First-principles data

(101)-oriented alpha-cristobalite SiO2 with 4.9 Q3 Si-OH surface sites per nm², band of the bend of OH bonded to Hf and Si (one mode per cell) at the reacting site after the step Hf-O-H* + ZnEt2 → Hf-O-ZnEt* + C2H6 (earlier: HfCl4 binds at O-H and loses Cl as HCl, then H2O replaces the grafted group's Cl with OH, releasing HCl (three times)), 1.6 nm² cell by r2SCAN+rVV10 (remark: not checked against measurements; the product may have lower forms) => infrared intensity (per cell, field normal to the surface) 0.0 km/mol